[r2SCAN+rVV10 on rescaled r2SCAN geometries] Ru2Al3 (space group No. 139), one O atom captured by the Ru monovacancy, nearest neighbors of O: 5 Al (remark: not checked against measurements): binding energy of interstitial oxygen to the vacancy excluding ZPE (positive for attraction) = 2.71 eV, O–vacancy binding energy (relative to interstitial O, positive for attraction, with r2SCAN ZPE correction) = 2.74 eV
[HISS] interstitial oxygen in amorphous InGaZnO4 quenched at 270 K/ps, at a site where it rests at charge 0 as a peroxide ion, with O bonded to Ga at 2.05 Å, and O bonded to Zn at 1.98 Å, In at 2.28 Å, In at 2.29 Å, Fermi level at the conduction band minimum, against ½O2 (remark: a learned potential made the glass; not checked against measurements, and a related check on crystals missed; one site in one model; includes a lasting rearrangement of the glass): formation energy in charge state -2 = -1.95 eV
[r²SCAN] germanium (space group No. 227), substitutional P on the Ge site at the 30° Shockley partial dislocation, Burgers vector 1/6⟨112⟩, line along ⟨110⟩, glide plane (111), core structure: glide set, with its core atoms paired along the line, one defect per 16.1 Å of line: shortest interatomic distance to P at the core in charge state +1 = 2.37 Å, Löwdin charge on P at the dislocation core in charge state +1 = 0.08 e, distance r from the core center, most stable site, charge state +1 = 4.3 Å, excess Voronoi volume of its most stable site in the clean dislocation core, for charge state +1 = -4.8 %
[LC-ωPBE-D3(BJ)/SMD//B3LYP-D4] Si-N bond scission by aqueous H2SO4 in Si(NH2)2F-NHSiH3 (a model cluster for Si3N4), associative route in 1 M pre-associated etchant with 3 extra explicit solvent waters (remark: this method missed its lab check; probably overstates the barrier, as another protonated group would leave first; ωB97M-V's Si-N barriers are far below those from measured etch rates): Gibbs energy of activation at 25 °C taken as the largest increase from the reactants or any preceding minimum = 42.5 kJ/mol, log10 of the Eyring rate constant per bond (s⁻¹) at 25 °C and 1 M preassociated etchant = 5.3
[LC-ωPBE-D3(BJ)/SMD//B3LYP-D4] reaction in water in which HO2⁻ oxidizes the Ge–Si bond of Ge(OSiH3)2(SiH3)-SiH3 (a molecular model of SiGe underneath its native oxide), extra explicit H2O: 3, etchant: 1 mol/L, path: alternative to lowest found, mechanism: multistep oxidation (remark: this method missed its lab check; rough, as a constrained structure stands in for a saddle; ωB97M-V's barriers for Ge and SiGe are far above those from measured etch rates): Gibbs energy of activation at 25 °C taken as the largest increase from the reactants or any preceding minimum = 47.3 kJ/mol
[GGA-PBEsol] polar orthorhombic (Pca21) ZrO2 with Y on 12.5% of the cation sites and F on 6.25% of the anion sites, stress-free, one quasi-random Zr28Y4O60F4 cell, uniform polarization reversal with the polar and spacer layers swapping roles (remark: the same calculation in r2SCAN+rVV10 missed its lab check; real films switch at far lower fields): forward-switching intrinsic Ec, from the steepest gradient of the energy–polarization path = 10.1 MV/cm, backward-switching intrinsic Ec, from the steepest gradient of the energy–polarization path = 4.7 MV/cm
[ωB97M-V//ωB97X-D3(BJ)] the gas-phase dissociation IrCl(CO)2⁺ → Ir(CO)2 + Cl⁺ (remark: not checked against measurements): dissociation energy (T = 0 K) = 7.50 eV
[LAK on r2SCAN geometries] amorphous In-Ga-Zn-O (In:Ga:Zn = 1:1:4), O atom (bonded to 3 In and 1 Zn; 3.21 Å from the defect) at an O vacancy (charge +2; the missing O was bonded to 1 In, 1 Ga and 1 Zn; nearest metals In at 2.2 Å, Zn at 2.3 Å, Ga at 2.8 Å, Zn at 3.1 Å and Zn at 3.4 Å) (remark: such values missed their lab check; a learned potential made the glass): ¹⁷O C_Q = 1.64 MHz
[detailed balance with unit sticking on optB88-vdW//rev-vdW-DF2] adsorbed CH3F on Si-terminated NiSi2(111) (remark: the same calculation in rev-vdW-DF2 missed its lab check on binding energies): log10 k_des(200 °C) in s⁻¹ = 12.0, log10 k_des(300 °C) in s⁻¹ = 12.2, log10 k_des(400 °C) in s⁻¹ = 12.3
[r2SCAN+rVV10//rev-vdW-DF2] Si(CH3)3(OC(CH3)(CHC(CH3)(O))) on Ru(0001) (remark: the same calculation in rev-vdW-DF2 missed its lab check): adsorption energy E_ads (negative = bound) = -3.04 eV, E_form using CH4, H2O, SiH4 and H2 gases as references = 3.40 eV
[PBEsol + non-self-consistent spin-orbit coupling on rescaled r2SCAN geometries] niobium monoarsenide (space group No. 109), unsupported Ø 0.81 nm nanowire with [100] axial orientation, made, Nb5As5 per period, 10 atoms in total: N(EF) = 0.246 states/(eV atom)
[LAK on r2SCAN geometries] amorphous In-Ga-Zn oxide (In:Ga:Zn = 1:4:1), In atom (bonded to 6 O; to 5 O without the defect; 2.92 Å from the defect) at interstitial H (charge -1; as a hydroxyl; nearest metals Ga at 2.4 Å, Ga at 2.5 Å, In at 2.6 Å, Ga at 2.7 Å and In at 2.9 Å) (remark: such values missed their lab check, which had only other elements; a learned potential made the glass; metals trap two of the electrons, and in HSE06 such forms are almost never as stable as charge +1; includes a lasting rearrangement of the glass): indium-115 quadrupolar coupling C_Q = 188 MHz
[ωB97M-V//ωB97X-D3(BJ)] reaction CoBr(CO)3(g) + e⁻ → CoBr(CO)2⁺(g) + CO(g) + 2e⁻ (remark: not checked against measurements; far from the other functionals; a ground state's spin is unsure): thermodynamic threshold (T = 0 K) = 9.26 eV
[transition-state theory with Eckart tunneling on r2SCAN-D4//ωB97X-D3(BJ)] gas-phase reaction Hf(N(CH3)2)3Cp + HOSiH2OSiH2OH → Hf(OSiH2OSiH2OH)(N(CH3)2)3 + CpH, path: proton relay through the neighboring OH; second reactant: a molecular model of a pair of neighbouring silanols; surface modeled: silica (remark: not checked against measurements; the direct proton transfer may be lower): log10 k_HPL at 100 °C (k in cm³/molecule/s) = -25.6, log10 k_HPL at 200 °C (k in cm³/molecule/s) = -24.0, log10 k_HPL at 300 °C (k in cm³/molecule/s) = -22.9, log10 k_HPL at 400 °C (k in cm³/molecule/s) = -22.1
[r²SCAN] Ag interstitial in a-Ru70Ta30, initial guess: largest voids, structure relaxed, mean across sites (remark: this method missed its lab check; a learned potential made the glass; single hops understate the barrier to diffusion): min Em (single hop) = 1.78 eV
[r2SCAN-D4//ωB97X-D3(BJ)] the gas-phase ligand exchange Pt(MeCp)(CH3)3 + SiH2Cl2 → Pt(MeCp)(CH3)2Cl + SiH2ClCH3 (remark: not checked against measurements): heat of reaction ΔH at 298 K = 9.7 kJ/mol
[ωB97M-V/SMD//B3LYP-D4] Zr–N bond cleavage in Zr(OH)3-NHZr(OH)3 (a cluster model of an oxidized zirconium nitride surface) by OH⁻ in aqueous solution, explicit solvation by 3 extra waters, 1 molar etchant, hydrolytic mechanism (remark: this method missed its lab check; rough, as its top isn't a saddle; the metal has fewer neighbors than in many solids, so may react far more easily than its film; the metal may hold too few waters; ωB97M-V's barriers on metals are below measured ones; forms with a further bridge, which can be much lower, were left out): electronic part (gas phase) of the Gibbs activation barrier at 25 °C = 53.0 kJ/mol, implicit solvation contribution to the free energy barrier at 25 °C = 2.0 kJ/mol, ΔZPE‡ at 25 °C = -7.9 kJ/mol, thermal enthalpy part of the Gibbs energy barrier at 25 °C = 0.8 kJ/mol, −TΔS‡ at 25 °C = -3.1 kJ/mol
[HSE] SiO2 on the polar faces of 4H-SiC (model 4), C atom (bonded to 1 C at 1.64 Å and 3 Si at 1.92 to 1.94 Å; 2.1 Å from the defect's centre; 1.3 Å into the 4H-SiC from the interface at the Si face (0001) of 4H-SiC) at a C dangling bond (backed by three C, a C on a Si site of the top layer) with added Cl (charge 0; at the interface at the Si face (0001) of 4H-SiC) in a stack (remark: one small model of the interface): q_IAO(C) in the ground state = -0.80 e
[RPBE ΔSCF on r2SCAN+rVV10 geometries] bare Mo(110), C atom (bonded to 2 H, C and I) of intact adsorbed EtI, coverage 0.89 per nm² (remark: not checked against measurements; at best metastable, as a reacted form is lower): core-level C 1s binding-energy shift (relative to C bonded to 2 H, C and I in gaseous EtI, after adding the adsorbate-free surface's work function) = -3.28 eV
[LC-ωPBE] a Si dangling bond (backed by two O and one Si) near the interface of SiO2 on Si(001) (model 2), 0.9 Å into the amorphous SiO2 from interface 1, total charge 0, reaction: Si• + HF → Si-F + H (remark: one path at one site in one model; a route with other bond changes is lower; the released atom ends up bonded, not free; an end point may not be fully relaxed; more than one step, with one saddle converged; the path dips below its start; not checked against measurements): activation barrier in the forward direction = 1.00 eV
[HSE] β-trisilicon tetranitride, Si self-interstitial (Si_i), charge +3, spin 1/2, about Cs symmetry, nucleus: N with 3 Si at 1.74 to 1.76 Å, 1.74 Å from the atom with the most spin: ¹⁴N HFC principal value Aii (lowest in magnitude) = 2.19 MHz, ¹⁴N principal hyperfine coupling constant (middle by magnitude) = 2.42 MHz, principal ¹⁴N hyperfine coupling constant of largest magnitude = 27.1 MHz, core-polarization contribution to the ¹⁴N isotropic hyperfine coupling constant = -8.13 MHz
[a collision-limit estimate on CCSD(T)//PBE0-D3(BJ) with Lindemann falloff] gas-phase reaction NiO → Ni + O (remark: not checked against measurements; a large T1 diagnostic; the program warned about an electronic state; a ground state's spin is unsure): upper-limit log10 k (k in s⁻¹) at 300 °C with 100 Pa of N2 as bath gas = -25.7
[PBE0-D3(BJ)] gaseous Ba(NMe2)2: dipole moment = 5.47 D, highest occupied molecular orbital (HOMO) energy = -4.59 eV, calculated HOMO–LUMO gap = 3.42 eV, vibrational zero-point energy = 415.5 kJ/mol, molar entropy under standard conditions of pressure, 298 K = 446 J/(mol K), strongest infrared absorption peak, harmonic wavenumber = 2905 cm⁻¹
[rev-vdW-DF2] *CH3C(O)CC(CH3)O → *CH3CCC(CH3)O + *O on RuAl(100) (Al-terminated): TS C···O distance (bond cleavage) = 1.98 Å, magnitude of the imaginary vibrational wavenumber at the saddle point, slab kept rigid = 199 cm⁻¹, net adsorbate charge at the transition state from Bader analysis = -3.10 e, E_ZPE(TS) − E_ZPE(IS) = -0.09 eV
[r2SCAN + Kubo-Greenwood on PBEsol geometries] rhodium aluminide (space group No. 221), random distribution of interstitial nitrogen, 11.8 defects per 100 lattice sites, static lattice, directionally averaged (remark: not checked against measurements; a cell changed shape, which a film might not allow; not fully relaxed): residual resistivity ρ0 = 203 micro-ohm cm, ρ_res/c (c = defect concentration) = 17 μΩ cm per % of sites
[HSE] interstitial H near the interface of amorphous SiO2 on amorphous InGaZnO4 (model 2), 0.1 Å into the amorphous InGaZnO4 from interface 1, bonded to 1 O at charge +1, bonded to 1 In + 1 Zn at charge -1 (remark: one site in one model; one charge is only metastable; the glass itself may hold the carrier; this method missed its lab check; includes rebonding): ΔQ (+1/-1) = 10.0 amu^½ Å
[HSE06 ΔSCF on r2SCAN+rVV10 geometries] bare Si(100), with buckled dimers (p(2×2)), O atom (bonded to C, and to Si of the surface) of intact adsorbed CF3COOH, coverage 0.85 per nm² (remark: at best metastable, as a reacted form is lower): O 1s XPS binding energy referred to the vacuum level of the surface before adsorption and calibrated to a single measured peak = 536.52 eV
[non-spin-polarized r2SCAN+rVV10//rev-vdW-DF2] the reaction CH2CHCH* → CHCHCH* + H* on TiN(100) (remark: the same calculation in rev-vdW-DF2 missed its lab check; these minima needn't be the lowest): forward reaction barrier relative to the local minimum directly before the TS = 0.934 eV, reverse activation energy relative to the adjacent product-side local minimum = 0.172 eV
[r2SCAN ΔSCF] amorphous In-Ga-Zn oxide (In:Ga:Zn = 1:3:2), O atom (neighbours Ga at 1.91 Å (which has 4 O), In at 2.14 Å (5 O), In at 2.14 Å (5 O), Zn at 2.43 Å (4 O); 2.69 Å from the defect) at an O vacancy holding one H (charge -1; as H on metal; the missing O was bonded to 1 In and 2 Ga; nearest metals Ga at 1.5 Å, Ga at 1.7 Å, In at 2.7 Å, Zn at 3.1 Å and In at 3.5 Å) (remark: not checked against measurements; a learned potential made the glass; metals trap two of the electrons, and in HSE06 such forms are almost never as stable as charge +1; without the cell's charged background, about 0.2 eV higher per unit of positive charge): O 1s BE shift vs. mean O BE of the defect-free film = -0.63 eV
[GGA-PBEsol] copper (space group No. 225), under uniaxial tension along [110], all other stress components relaxed (remark: the same calculation in r2SCAN missed its lab check): ideal tensile strength σ_ideal at the first Cauchy stress maximum = 5.66 GPa
[ωB97X-D3(BJ)] gaseous Ta(SH)⁻, quartet, anion of: (sulfanyl)tantalum: zero point energy (ZPE) = 0.211 eV
[CCSD(T)//ωB97X-D3(BJ)] reaction ScI2(OH)(g) + e⁻ → ScI2⁺(g) + OH(g) + 2e⁻ (remark: not checked against measurements): thermodynamic threshold (T = 0 K) = 12.61 eV